Computed values

Calculations on a rhodium-for-hafnium substitution (Rh_Hf) in baddeleyite-type hafnium oxide (charge +1, spin 1, about C1 symmetry, nucleus: O with 1 Rh at 1.90 Å and 2 Hf at 2.12 Å, 1.9 Å from the atom with the most spin) with r²SCAN on HSE06 geometries yield a ¹⁷O quadrupolar coupling constant C_Q of -6.24 MHz and a Voronoi atomic spin population ρ of 0.109 electrons.
Calculations on Rh on Al's site in α-Al2O3 (space group R-3c) (charge -3, spin 1/2, about C1 symmetry, nucleus: O with 3 Al at 1.78 to 1.88 Å, 2.56 Å from the atom with the most spin) with r²SCAN on HSE06 geometries (remark: this charge is never the stable one) yield a ¹⁷O quadrupolar coupling constant C_Q of 2.81 MHz and a Voronoi atomic spin population ρ of 0.025 electrons.